DFT results

We ran r2SCAN on HSE06 geometries on Hg on C's site in C (Fd-3m) (charge -1, spin 1/2, about C3v symmetry, nucleus: C with 4 C at 1.52 to 1.54 Å, 3.67 Å from the atom with the most spin, mean of 3 alike) and found that its net spin on the atom (in its Voronoi cell) is 0.008 electrons.
When substitutional chlorine (Cl_Si) in silicon (charge 0, spin 1/2, about C1 symmetry, nucleus: Si with 3 Si at 2.30 to 2.31 Å, 4.35 Å from the atom with the most spin) is calculated with PBEsol on HSE06 geometries (remark: may be spin-contaminated), the net spin on the atom (in its Voronoi cell) is 0.099 electrons.
We ran DD-PBE0 on HSE06 geometries on N on Ge's site next to a vacancy of Ge in diamond-cubic Ge (Fd-3m) (at the measured lattice, charge -2, spin 1/2, about Cs symmetry, nucleus: Ge with 4 Ge at 2.45 to 2.47 Å, 4.28 Å from the atom with the most spin, mean of 2 alike) (remark: probably depends on the cell's size; sensitive to the k-mesh) and found that its net spin on the atom (in its Voronoi cell) is 0.021 electrons.
We ran r2SCAN on HSE06 geometries on As on Si's site next to Hf on Si's site in α-quartz SiO2 (P3221) (charge 0, spin 1/2, about C1 symmetry, nucleus: Hf with 5 O at 1.91 to 2.84 Å, part of the defect, 3.24 Å from the atom with the most spin) (remark: this charge is never the stable one) and found that its net spin on the atom (in its Voronoi cell) is 0.000 electrons.
We ran HSE06 on the nitrogen-zirconium pair (N_O–Zr_Hf) in monoclinic hafnium oxide (P21/c) (charge +2, spin 1/2, on the O site with 3 Hf at a mean 2.08 Å, about C1 symmetry, nucleus: Hf with 7 O at 2.06 to 2.28 Å, 3.09 Å from the atom with the most spin) and found that its net spin on the atom (in its Voronoi cell) is 0.005 electrons, its net p spin on the atom (in its PAW sphere) is 0.001 electrons and its net d spin on the atom (in its PAW sphere) is 0.004 electrons.
When a gold dopant on a gallium site (Au_Ga) in gallium arsenide (charge 0, spin 1, about C3v symmetry, nucleus: As with 3 Ga at 2.42 to 2.43 Å and 1 Au at 2.47 Å, 2.47 Å from the atom with the most spin) is calculated with r2SCAN on HSE06 geometries (remark: the ground state is unsure; sensitive to the k-mesh), the net spin on the atom (in its Voronoi cell) is 0.026 electrons.
We ran HSE06 on F on O's site next to Ta on Hf's site in HfZrO4 (Pc) (polar orthorhombic phase, Hf and Zr in alternate (001) planes, charge -1, spin 1/2, on the O site with 2 Hf and 2 Zr at a mean 2.19 Å, about C1 symmetry, nucleus: Zr with 7 O at 2.04 to 2.31 Å, 3.17 Å from the atom with the most spin) (remark: this charge is never the stable one) and found that its net spin on the atom (in its Voronoi cell) is 0.094 electrons, its net s spin on the atom (in its PAW sphere) is 0.005 electrons, its net p spin on the atom (in its PAW sphere) is 0.001 electrons, its net d spin on the atom (in its PAW sphere) is 0.060 electrons and its net f spin on the atom (in its PAW sphere) is 0.001 electrons.
When the cadmium-manganese pair (Cd_Ga–Mn_Ga) in gallium nitride (charge +1, spin 1, about Cs symmetry, nucleus: Mn with 4 N at 1.74 to 1.83 Å, part of the defect and with the most spin) is calculated with r2SCAN on HSE06 geometries, the net spin on the atom (in its Voronoi cell) is 1.959 electrons.
When Pt on Si's site in 4H-SiC (P63mc) (4H polytype, charge +1, spin 1/2, on the hexagonal site of Si, about Cs symmetry, nucleus: Si with 4 C at 1.87 to 1.90 Å, 3.14 Å from the atom with the most spin) is calculated with DD-PBE0 on HSE06 geometries, the net spin on the atom (in its Voronoi cell) is 0.016 electrons.
We ran r2SCAN on HSE06 geometries on the fluorine-fluorine pair (F_O–F_O) in magnesium oxide (charge +1, spin 1/2, about D2h symmetry, nucleus: F with 4 Mg at 2.03 to 2.19 Å, part of the defect, 2.4 Å from the atom with the most spin, mean of 2 alike) (remark: this charge is never the stable one) and found that its net spin on the atom (in its Voronoi cell) is 0.095 electrons.
When a zinc dopant on a lanthanum site (Zn_La) in hexagonal lanthanum oxide (P-3m1) (charge +2, spin 3/2, about C3v symmetry, nucleus: La with 7 O at 2.34 to 2.76 Å, 2.75 Å from the atom with the most spin, mean of 3 alike) is calculated with r2SCAN on HSE06 geometries (remark: a lower, rearranged state exists; the ground state is unsure), the net spin on the atom (in its Voronoi cell) is -0.012 electrons.
We ran DD-PBE0 on HSE06 geometries on the magnesium-copper pair (Mg_Al–Cu_i) in alpha-alumina (charge -1, spin 1/2, about C3 symmetry, nucleus: Cu with 2 Al at 2.12 to 2.35 Å and 6 O at 2.14 to 2.18 Å, part of the defect, 2.12 Å from the atom with the most spin) (remark: this charge is never the stable one) and found that its net spin on the atom (in its Voronoi cell) is 0.225 electrons.
We ran PBEsol on HSE06 geometries on N on O's site next to N on O's site in rutile GeO2 (P42/mnm) (charge +1, spin 1/2, about C1 symmetry, nucleus: Ge with 5 O at 1.87 to 1.89 Å and 1 N at 2.08 Å, 3.11 Å from the atom with the most spin) (remark: this charge is never the stable one) and found that its net spin on the atom (in its Voronoi cell) is 0.025 electrons.
We ran HSE06 on Pt on Ga's site in zinc-blende GaP (F-43m) (charge -2, spin 1/2, about Cs symmetry, nucleus: P with 3 Ga at 2.31 to 2.32 Å and 1 Pt at 2.33 Å, 2.33 Å from the atom with the most spin) and found that its net spin on the atom (in its Voronoi cell) is 0.022 electrons, its net s spin on the atom (in its PAW sphere) is -0.001 electrons, its net p spin on the atom (in its PAW sphere) is 0.003 electrons and its net d spin on the atom (in its PAW sphere) is 0.004 electrons.
We ran HSE06 on the germanium-vacancy pair (Ge_Y–Vac_Y) in bixbyite yttrium oxide (charge -1, spin 1/2, on the Y site with 6 O at a mean 2.28 Å and the Y site with 6 O at a mean 2.28 Å, about C1 symmetry, nucleus: Y with 6 O at 2.20 to 2.50 Å, 2.22 Å from the atom with the most spin) (remark: this charge is never the stable one) and found that its net spin on the atom (in its Voronoi cell) is -0.007 electrons, its net s spin on the atom (in its PAW sphere) is -0.002 electrons, its net p spin on the atom (in its PAW sphere) is -0.005 electrons, its net d spin on the atom (in its PAW sphere) is -0.009 electrons and its net f spin on the atom (in its PAW sphere) is 0.002 electrons.
When Y on Al's site next to Zn on Al's site in wurtzite AlN (P63mc) (charge +1, spin 1, about C1 symmetry, nucleus: Y with 5 N at 2.14 to 2.86 Å, part of the defect, 2.18 Å from the atom with the most spin) is calculated with PBEsol on HSE06 geometries, the net spin on the atom (in its Voronoi cell) is 0.040 electrons.
When a tin dopant on a hafnium site (Sn_Hf) in zircon-type hafnium silicate (charge -1, spin 1/2, about D2d symmetry, nucleus: Si with 4 O at 1.61 to 1.63 Å, 3.65 Å from the atom with the most spin, mean of 4 alike) is calculated with HSE06 (remark: this charge is never the stable one), the net spin on the atom (in its Voronoi cell) is 0.005 electrons, the net s spin on the atom (in its PAW sphere) is 0.002 electrons, the net p spin on the atom (in its PAW sphere) is 0.003 electrons and the net d spin on the atom (in its PAW sphere) is 0.001 electrons.
We ran PBEsol on HSE06 geometries on a scandium dopant on a silicon site (Sc_Si) in β-silicon nitride (charge 0, spin 1/2, about Cs symmetry, nucleus: Si with 4 N at 1.66 to 1.77 Å, 3.61 Å from the atom with the most spin, mean of 2 alike) and found that its net spin on the atom (in its Voronoi cell) is 0.001 electrons.